[DFT (r2SCAN)] InGaZnO4 in the amorphous phase, Ga atom (bonded to 4 O; 2.98 Å from the defect) at an O vacancy holding one H (charge -1; as H on metal; the missing O was bonded to 1 In, 1 Ga and 1 Zn; nearest metals Zn at 2.0 Å, In at 2.1 Å, Ga at 2.2 Å, Ga at 2.6 Å and Ga at 2.9 Å) (remark: not checked against measurements; a learned potential made the glass; it may ionize in a larger cell; metals trap two of the electrons, and in HSE06 such forms are almost never as stable as charge +1; without the cell's charged background, about 0.2 eV higher per unit of positive charge; with the core hole its sign may differ): initial-state Ga 1s binding-energy shift (relative to its element's mean in the defect-free film) = -0.29 eV, initial-state Ga 1s binding-energy shift (relative to the same atom without the defect) = -0.23 eV